crystal & space group & case & method & adsorption energy ΔE_H calculated with HSE06+D4 [eV] & energy of adsorption of OH from the D4-corrected HSE06 hybrid functional [eV] & ΔΔE_ads(H − OH) with the D4-corrected HSE06 hybrid functional [eV] \\
\hline
ScTi3N4 & Cmmm & (201) surface & the study of adsorption in HSE06+D4 (starting from r²SCAN's structures) & 0.09 & -1.10 & 1.19 \\